Simulation summary

H-terminated Si(100)-(2×1) with one H per dimer atom, reaction Si-H* + Si2Cl6 → Si-Cl* + SiH(SiCl3)Cl2 (ligand's swap with surface hydrogen; SiCl3 = trichlorosilyl), periodic cell with a 1.18 nm² cross section by HSE06-D3(BJ)//r2SCAN+rVV10 (remark: its k-points omit Γ, so the gap may be too wide) → calculated thin-slab band gap with surface states for the starting surface 2.12 eV, E$_{HOMO}$ − E$_{vac}$ of the slab before the reaction step -5.50 eV, vacuum-referenced LUMO level of the slab prior to the reaction -3.38 eV, calculated electronic gap of the thin slab model with its surface states in the TS structure 1.94 eV, calculated gap between the highest occupied and lowest unoccupied levels of the reacted thin slab (surface states included, any gaseous product removed) 2.10 eV, slab HOMO energy vs. vacuum after reaction (any gas-phase product removed) -5.72 eV
amorphous SiO2 with 4.1 F per nm², etch step (*O)SiF3 + CF2(g) → SiF3-CF2-*O (CF2 inserting into the Si-O back bond; once the site has reacted with 1 HF), at a site with one Si that starts bonded to F at 1.56, F at 1.57, F at 1.57 and O at 1.61 Å, whose 1.61 Å bond breaks, 1.45 nm² cell by HSE06-D3(BJ)//r2SCAN+rVV10 (remark: one edge is a state of the slab's back; one patch of a glass that a learned potential made; one site of one small amorphous model; the surface is metastable, as it has a lower form) → calculated electronic band gap of the thin slab prior to the step, with surface states included 7.62 eV, E$_{HOMO}$ − E$_{vac}$ of the slab before reaction -9.85 eV, E$_{LUMO}$ − E$_{vac}$ of the slab before reaction -2.23 eV, calculated thin-slab bandgap (transition state, surface states included) 6.31 eV, calculated thin-slab energy gap with the products still on the surface, taking surface states into account 7.65 eV
β-Si3N4(0001) with 6.0 OH and 6.0 NH per nm², etch step (*N)2(*NH)Si(OH) + HF(g) + H2O(g) → (*N)(*NH)SiF(OH) + *NH + H2O(g) (HF breaking the Si-N back bond (to *N), with H2O as the proton's relay), 1.50 nm² cell by HSE06-D3(BJ)//r2SCAN+rVV10 (remark: one edge is a state of the slab's back; the surface is metastable, as it has a lower form) → calculated electronic band gap of the thin slab prior to the step, with surface states included 5.02 eV, E$_{HOMO}$ − E$_{vac}$ of the slab before reaction -7.26 eV, E$_{LUMO}$ − E$_{vac}$ of the slab before reaction -2.24 eV, calculated electronic band gap of the thin slab model at the end of the step, including surface states, with any evolved gas removed 5.01 eV, slab HOMO energy vs. vacuum after reaction, with any gas-phase product removed -7.05 eV, lowest unoccupied energy level of the slab relative to vacuum after the reaction step and removal of any gaseous product -2.04 eV